Computed values

1. Sn5SiP6 [Cm]: r2SCAN+rVV10 mean interatomic distance between tin and its 3 nearest neighbouring atoms 2.532 Å, mean interatomic distance between silicon and its 3 nearest neighbouring atoms 2.279 Å
2. BaSnPbO3 [Cc]: r2SCAN mean interatomic distance between tin and its 3 nearest neighbouring atoms 2.062 Å, mean interatomic distance between lead and its 3 nearest neighbouring atoms 2.239 Å
3. SnPbSi4C2Ge4 [Cm]: r2SCAN mean interatomic distance between tin and its 3 nearest neighbouring atoms 2.279 Å, mean interatomic distance between lead and its 3 nearest neighbouring atoms 2.393 Å
4. Rb4Sn3GeSb2Bi2 [Cm]: PBEsol mean interatomic distance between tin and its 3 nearest neighbouring atoms 2.945 Å, mean interatomic distance between germanium and its 3 nearest neighbouring atoms 2.794 Å